compound & symmetry & method & density of states N(E) averaged over approximately E$_F$ ± 0.2 eV [states/eV per atom] & G$_{Hill}$ [GPa] & VRH-averaged elastic modulus E [GPa] & elastic stiffness constant C$_{11}$ [GPa] & elastic stiffness constant C$_{12}$ [GPa] & elastic stiffness constant C$_{13}$ [GPa] \\
\hline
Sr$_4$Au$_3$Sb & I4/mmm, tetragonal & DFT (r2SCAN) & 0.525 & 19.96 & 51.64 & 64.62 & 34.25 & 26.49 \\